Simulation summary

- cubic RuCo2Al in Fm-3m, No. 225: PBEsol a 5.774 Å, ρ 8.484 g/cm³, nearest-neighbor distance averaged over all atoms 2.500 Å, closest atom–atom distance 2.500 Å
- PtNiCu2Al6 in Cm, (010) surface, 6.2 Å film: r2SCAN nearest-neighbor distance averaged over all atoms 2.436 Å, extent of the slab's atomic coordinates along the surface normal 4.320 Å, closest atom–atom distance 2.348 Å